DFT results

As₂Ba₈Hg₃P₆Zn (space group P1, #1) was studied in PBEsol (remark: doubtful: the gap is so narrow that the bands may be inverted), where its hole effective mass (harmonic mean over directions) equals 0.236 m_e.
Within r2SCAN, barium platinate (space group P6₃mc, #186) (remark: doubtful) is found to have a hole effective mass (harmonic mean over directions) of 2.585 m_e.
Within LDA, Sc2Se3 (space group P21/m) is found to have a hole effective mass (harmonic mean over directions) of 0.313 m_e.
A sheet of Hf2ZrS3Se3 (space group P31m) (2 layers) was studied in HSE06+D3, where its hole effective mass (harmonic mean over directions) equals 0.222 m_e.
A sheet of CuC4N2H4Cl2 (space group C2/m) (2 layers) was studied in rVV10, where its hole effective mass (harmonic mean over directions) equals 1.692 m_e and its largest single-site spin moment (m_max) equals 0.543 Bohr magnetons.
In₂O₈SnTe (space group Cmmm, #65) was studied in LDA, where its hole effective mass (harmonic mean over directions) equals 1.496 m_e.